DFT results

- Si at the Σ = 5 (310)[001] symmetric tilt grain boundary in bcc Mo, sitting substitutionally on Mo positions, solute excess counted as 1.27 solute atoms per nm²: r2SCAN smallest distance between an silicon atom and any molybdenum atom 2.52 Å, net atomic charge of the Si solute from Bader analysis -0.57 e, normal expansion relative to the clean grain boundary -0.04 Å